TASK gives Pb4SnS3Te2 (Imm2) (remark: doubtful: the cells may differ in a second way, such as a distortion that only some of them made, so their differences needn't come from the stated change) a computed band gap E<sub>g</sub> of 1.09 eV.